{"compound": "ZrTi4N", "space_group": "C2/c", "method": "r²SCAN", "second-order elastic constant C46 [GPa]": -2.9}
{"compound": "NaGaCr2O8", "space_group": "C2/m", "method": "r²SCAN", "second-order elastic constant C11 [GPa]": 78.8, "second-order elastic constant C12 [GPa]": 38.9, "second-order elastic constant C13 [GPa]": 16.2, "second-order elastic constant C22 [GPa]": 178, "second-order elastic constant C23 [GPa]": 30.5, "second-order elastic constant C33 [GPa]": 51.5}
{"compound": "CaCoGe2", "space_group": "Cmcm", "method": "r²SCAN", "second-order elastic constant C44 [GPa]": 42.6, "second-order elastic constant C55 [GPa]": 78.6, "second-order elastic constant C66 [GPa]": 31.5}
{"compound": "Mg4PdGa2", "space_group": "Cmmm", "method": "r²SCAN", "second-order elastic constant C44 [GPa]": 60.5, "second-order elastic constant C55 [GPa]": 38.4, "second-order elastic constant C66 [GPa]": 52.8}
{"compound": "Sr2Ni2Cu", "space_group": "R-3m", "method": "r2SCAN+rVV10", "remark": "elastically unstable", "second-order elastic constant C11 [GPa]": 108, "second-order elastic constant C12 [GPa]": 41.8, "second-order elastic constant C13 [GPa]": 4.6, "second-order elastic constant C33 [GPa]": 48.8, "second-order elastic constant C44 [GPa]": -11.0, "second-order elastic constant C14 [GPa]": -2.5}
{"compound": "Mg4Pd2CuAu", "space_group": "R-3m", "method": "r²SCAN", "second-order elastic constant C11 [GPa]": 160, "second-order elastic constant C12 [GPa]": 68.7, "second-order elastic constant C13 [GPa]": 53.7, "second-order elastic constant C33 [GPa]": 174, "second-order elastic constant C44 [GPa]": 29.5, "second-order elastic constant C14 [GPa]": -23.0}
{"compound": "Mg2OSe", "space_group": "Pmmn", "method": "r²SCAN", "second-order elastic constant C11 [GPa]": 144, "second-order elastic constant C12 [GPa]": 68.5, "second-order elastic constant C13 [GPa]": 47.0, "second-order elastic constant C22 [GPa]": 198, "second-order elastic constant C23 [GPa]": 53.6, "second-order elastic constant C33 [GPa]": 146}
{"compound": "LaYInSn", "space_group": "Amm2", "method": "r²SCAN", "second-order elastic constant C11 [GPa]": 106, "second-order elastic constant C12 [GPa]": 44.3, "second-order elastic constant C13 [GPa]": 28.1, "second-order elastic constant C22 [GPa]": 92.1, "second-order elastic constant C23 [GPa]": 35.8, "second-order elastic constant C33 [GPa]": 124}
{"compound": "cubic perovskite rubidium lead trifluoride", "space_group": "Pm-3m", "method": "r²SCAN", "second-order elastic constant C11 [GPa]": 99.3, "second-order elastic constant C12 [GPa]": 18.3, "second-order elastic constant C44 [GPa]": 7.5}
{"compound": "Ag2Te2Se", "space_group": "P-1", "method": "r2SCAN+rVV10", "second-order elastic constant C24 [GPa]": 3.0, "second-order elastic constant C25 [GPa]": -4.3, "second-order elastic constant C26 [GPa]": -4.0, "second-order elastic constant C34 [GPa]": -1.3, "second-order elastic constant C35 [GPa]": -0.5, "second-order elastic constant C36 [GPa]": -9.5}
{"compound": "HfVFe4", "space_group": "F-43m", "method": "r²SCAN", "second-order elastic constant C11 [GPa]": 224, "second-order elastic constant C12 [GPa]": 112, "second-order elastic constant C44 [GPa]": 101}
{"compound": "NbPd8Al2", "space_group": "C2/m", "method": "r²SCAN", "second-order elastic constant C11 [GPa]": 267, "second-order elastic constant C12 [GPa]": 148, "second-order elastic constant C13 [GPa]": 111, "second-order elastic constant C22 [GPa]": 250, "second-order elastic constant C23 [GPa]": 153, "second-order elastic constant C33 [GPa]": 301}